Calculated properties

| Formula | Symmetry | Case | Method | Remark | Magnetization M [μB/atom] |
|---|---|---|---|---|---|
| monoclinic potassium trifluoromanganate | P2_1/m | (001) slab, slab thickness = 8.8 Å | r2SCAN meta-GGA | not the ground state | 1.00 |